Simulation summary

At the HSE06 level, monoclinic CsTlF2 in C2/m shows a computed VBM–CBM gap of 4.79 eV.

At the HISS level, a (1 0 0)-oriented tetragonal CdZn2SSe2 surface in I-4m2 (slab thickness = 4.0 Å) shows a computed VBM–CBM gap of 3.39 eV.

According to WC, a (0 0 1)-oriented pyrite-type SiN2 surface (slab thickness = 11.1 Å) has a computed VBM–CBM gap of 3.30 eV.

According to optB86b-vdW, triclinic Sr2Ni3Pd3Sn in P1 has a computed VBM–CBM gap of 0.00 eV.